Ba2SrTi3O9 (space group Pmm2), neutral O vacancy (site 1 of 6), 30-atom cell; r2SCAN meta-GGA; computed largest E$_{g}$ near the Fermi energy 2.075 eV; computed occupied-unoccupied gap 0.000 eV
Ga2NAs (space group R3m), (11-20) surface, 7.2 Å film; PET-MAD-S 1.6 (machine-learned potential); surface formation energy 0.27 J/m^2
(001) β-stannous fluoride surface (space group #19), film 12.3 angstroms in thickness; DFT (PBEsol); computed VBM–CBM gap 3.44 eV
GeSi3 (space group Amm2), neutral Ge-on-Si antisite (next to 4 Si), under +0.75% of biaxial strain in the (11-20) plane, 32-atom cell, Si-rich; DFT (PBE) (remark: doubtful: it includes the strain energy of another functional's geometry); defect formation energy -0.08 eV